Calculated properties

NaLiTe(010) in Pnma, 11.4 Å film; PET-MAD-S 1.6 (machine-learned potential); surface energy: 0.44 J/m²